WO3 [P4/nmm] (-3% biaxial strain in the (001) plane) was studied in PBEsol, where its a-axis length equals 5.178 Å, its cell length c equals 4.047 Å, its ρ equals 7.097 g/cm3, its average nearest-neighbor distance equals 1.807 Å, its shortest bond length from O to its first coordination sphere equals 1.749 Å and its first-shell O bond distance (max.) equals 1.865 Å. As measured, unstrained WO3 (monoclinic, P21/c) has a density of 7.2 g/cm³. As measured, unstrained WO3 (α (tetragonal), P4/nmm) has a = 5.25, c = 3.915 Å (phase stable 720 to 900 C).

Within PBE, La1 Mn1 O3 [Pm-3m] (pressurized to 12 GPa) is found to have an a-axis length of 3.818 Å, a ρ of 7.217 g/cm3, an average nearest-neighbor distance of 2.067 Å, a shortest bond length from O to its first coordination sphere of 1.909 Å, a first-shell O bond distance (max.) of 1.909 Å and a volume strain ε_V of -6.373 %. Measurements on La1 Mn1 O3 (distorted perovskite, pseudocubic) at ambient pressure find a density of 6.89 g/cm³ (calculated from crystal structure).